Simulation summary

| crystal | space group | system | theory | result |
|---|---|---|---|---|
| K3SbSe3 | P213 | (210) surface, ending in Sb over K and Se, from the bulk band edges | HSE06 hybrid DFT | E$_{vac}$ − E$_{VBM}$ 4.76 eV |
| (10-11) Ni$_{2}$Pt$_{7}$ surface | No. 162 | top layer NiPt$_{2}$, then 3 Pt | r2SCAN meta-GGA | vacuum work function 5.22 eV |